Formula	Space group	System	Functional	Remark	Result
ordered Cd0.75Mg0.25S0.75Se0.25	P3m1	-	r²SCAN	without LO-TO splitting	highest optical phonon frequency at Γ 356 1/cm
ScPb	Cmcm	-	PET-MAD-S 1.6 (machine-learned potential)	-	atomic volume 25.3 Å^3/atom
Sn3P4	P-43m	-	r²SCAN	-	directionally averaged hole effective mass (harmonic mean) 0.408 m_e; shear modulus (VRH average) 32.04 GPa; polycrystalline Young's modulus (Hill) 78.67 GPa; elastic stiffness coefficient c11 76.69 GPa; elastic stiffness coefficient c12 33.91 GPa
La3ScS4	Pm-3m	-	r²SCAN	-	electronic density of states near the Fermi level (within about 0.4 eV) 0.620 states/eV per atom; maximum phonon frequency at Γ (simulation cell) 282.8 1/cm; enthalpy of mixing ΔH_mix from the Fm-3m end members ScS and LaS 118.2 meV per atom
Na2PbBr4	Cmmm	-	LDA	-	heat of formation -1.52 eV/atom
NaHS	I4/m	-	PBEsol	without LO-TO splitting	highest optical phonon frequency at Γ 2302 1/cm
ordered In0.25Al0.25Ga0.5P0.75As0.25	Pm	-	HSE12s	-	calculated energy gap 1.95 eV
Sc3CoAl3Ge2	P-62m	+1.5% biaxial strain in the (10-10) plane, other dimensions held	SevenNet-l3i5 (machine-learned potential)	without LO-TO splitting	highest optical phonon frequency at Γ 362 1/cm
TaNb2Si2C5	P3m1	-	r2SCAN+D3(BJ)-ATM	-	heat of formation -0.09 eV/atom
ZrTaAlC	P-6m2	-	PBEsol	-	electronic density of states near the Fermi level (within about 0.2 eV) 0.374 states/eV per atom; shear modulus (VRH average) 109.6 GPa; polycrystalline Young's modulus (Hill) 270.0 GPa; elastic stiffness coefficient c11 313.2 GPa; elastic stiffness coefficient c12 95.87 GPa; elastic stiffness coefficient c13 105.2 GPa
Mg2CuInSe4	I-42m	-	TASK	doubtful	directionally averaged hole effective mass (harmonic mean) 0.776 m_e
RhSn2	Fm-3m	-2% biaxial strain in the (001) plane	r2SCAN+rVV10	-	electronic density of states near the Fermi level (within about 0.2 eV) 0.350 states/eV per atom; mean carrier speed at the Fermi energy 8.831 10⁵ m/s; elastic strain energy 8.295 meV per atom; half-trace of the in-plane stress tensor (compression negative) -3.212 GPa
ordered Hf0.5Ti0.5S2	P-3m1	+3.6% biaxial strain in the (0001) plane	rev-vdW-DF2	-	atomic volume 21.8 Å^3/atom
Hf4CN3	Pm-3m	-	MS0	-	heat of formation -1.61 eV/atom
Cd3Sn2ZnO6	C2	-	MACE-MPA-0 (machine-learned potential)	-	lowest ω_opt(Γ) (< 0 if imaginary) -74.39 1/cm
Ag2ZnSiS2Te2	C2	-	B3LYP	-	bulk modulus B 41 GPa